Computed values

a-La0.51Si0.41Mg0.08O1.665 by HSE06 (remark: a learned potential made the glass) => computed Eg including tail states 5.648 eV
amorphous La52Si48 oxynitride with 32% N by r2SCAN (remark: a learned potential made the glass) => computed Eg including tail states 3.149 eV
a-Si0.94Sc0.06O1.97 by HSE06 (remark: a learned potential made the glass) => computed Eg including tail states 6.325 eV
a-O0.6667Zr0.1667Si0.1667 by HSE06 (remark: a learned potential made the glass) => computed gap including band-tail states 5.57 eV
a-Si0.49Ta0.33Mg0.13Ti0.05O2.035 by r2SCAN (remark: a learned potential made the glass) => computed Eg including tail states 3.505 eV
a-Si0.79Sc0.21O1.895 by HSE06 (remark: a learned potential made the glass) => computed Eg including tail states 5.675 eV
a-SiAlYOxNy (Si:Al:Y = 41:36:23, O:N = 61:39) by r2SCAN (remark: a learned potential made the glass) => computed Eg including tail states 3.446 eV
a-Si0.78Al0.08La0.08Ti0.06O1.92 by r2SCAN (remark: a learned potential made the glass) => computed Eg including tail states 3.659 eV
a-SrSiTaOxNy (Sr:Si:Ta = 58:37:5, O:N = 66:34) by HSE06 (remark: a learned potential made the glass) => computed Eg including tail states 3.403 eV
amorphous Al66Si34 oxide by HSE06 (remark: a learned potential made the glass) => computed Eg including tail states 5.548 eV
a-SiMgTiScOxNy (Si:Mg:Ti:Sc = 72:14:8:6, O:N = 77:23) by HSE06 (remark: a learned potential made the glass) => computed Eg including tail states 3.139 eV
a-SiAlOxNy (Si:Al = 62:38, O:N = 71:29) by HSE06 (remark: a learned potential made the glass) => computed Eg including tail states 4.368 eV
amorphous Sr60Si35Al5 oxynitride with 16% N by HSE06 (remark: a learned potential made the glass) => computed Eg including tail states 3.691 eV
a-Al0.59Si0.41O1.705 by r2SCAN (remark: a learned potential made the glass) => computed Eg including tail states 4.474 eV
a-AlSiSrOxNy (Al:Si:Sr = 48:47:5, O:N = 77:23) by HSE06 (remark: a learned potential made the glass) => computed Eg including tail states 4.655 eV
amorphous Si49Al39Mg12 oxide by HSE06 (remark: a learned potential made the glass) => computed Eg including tail states 5.615 eV